Q: What does r²SCAN+rVV10 give for Co4CuIn3 in P4/mmm?
A: The magnetic moment per atom is 0.62 Bohr magnetons per atom.

Task: estimate the r2SCAN meta-GGA result for 2H-strontium nickelate (+3% uniaxial strain along [1-100]) (remark: doubtful).
Answer: reciprocal of the direction-averaged inverse hole effective mass 3.921 m₀

Task: estimate the M11-L result for zinc germanium phosphide (ZnGeP₂) in R3m.
Answer: near-Fermi-level density of states (DOS, window half-width ≈ 0.2 eV) 0.084 states/eV per atom

Q: What does EAM (force field) give for Al₅Co₂ in P6₃/mmc (-0.8% biaxial strain in the (11-20) plane) (remark: doubtful: the cells may differ in a second way, such as a distortion that only some of them made, so their differences needn't come from the stated change)?
A: The strain energy is -11.23 meV per atom and the half-trace of the in-plane stress tensor (compression negative) is -0.006 GPa.

Q: What does GLLB-SC give for β-CuCNS in P6₃mc (-2.4% uniaxial strain along [1-100]) (remark: doubtful)?
A: The electron band mass is 0.84 m₀.

Task: estimate the SevenNet-0 (machine-learned potential) result for Fe₂Co₅ in C2/m.
Answer: volume 11.0 Å3/atom

Q: What does r2SCAN meta-GGA give for Al₃NiPt₂ in P4/mmm?
A: The reflectance R at λ = 589 nm is 40.06 %, the real refractive index (589 nm) is 2.194, the imaginary part of the refractive index at 589 nm is 2.107, the real refractive index (193 nm) is 2.047 and the imaginary part of the refractive index at 193 nm is 1.768.

Task: estimate the MGGAC result for LuNi3Si2 in P6/mmm.
Answer: near-Fermi-level density of states (DOS, window half-width ≈ 0.2 eV) 0.617 states/eV per atom

Q: What does GW (G0W0@r²SCAN) give for Al₇InAs₇P in Cm?
A: The theoretical direct band gap is 2.107 eV.

Task: estimate the rVV10 result for CSe2 in P42/mnm (at 2 GPa, started as P42/mnm).
Answer: volume 25.0 Å3/atom

Task: estimate the r2SCAN meta-GGA result for rock-salt hafnium carbide.
Answer: volume 12.4 Å3/atom

Q: What does HSE06 hybrid DFT give for Ni₅Cu₅Co₂ in C2/m (remark: doubtful: it includes the strain energy of another functional's geometry)?
A: The heat of formation is 0.02 eV atom⁻¹.

Q: What does r2SCAN meta-GGA give for Al₂OsB₂ in P4/mbm?
A: The volume is 10.4 Å3/atom.

Q: What does DFT-LDA give for Cd₃Mg₂SeTe₄ in I4mm?
A: The theoretical E_g is 0.00 eV.

Task: estimate the DFT (PBEsol) result for WK₂Cl₄I₂ in I4/mmm.
Answer: near-Fermi-level density of states (DOS, window half-width ≈ 0.2 eV) 1.081 states/eV per atom

Q: What does r²SCAN+D3(BJ) give for NaLiTa2S4 in P-3m1?
A: The reciprocal of the direction-averaged inverse hole effective mass is 0.565 m₀.